Computed values

Compound & Case & Theory & Remark & Dissociation energy into 2 separate interstitial F atoms 4.9 Å into amorphous SiO2 (positive if bound), Fermi level at the valence band maximum of amorphous ZrO2 [eV] & Eb (positive = bound) vs. 2 isolated interstitial F atoms 4.9 Å into a-SiO2, EF at midgap of a-ZrO2 [eV] \\
\hline
complex of one oxygen vacancy and 2 fluorine atoms near the a-ZrO2/a-SiO2 interface & a-ZrO2 side of interface 1, d = 0.3 Å & HSE06 & one site in one model; a lower structure may be missing; not checked against measurements & 5.51 & 5.51 \\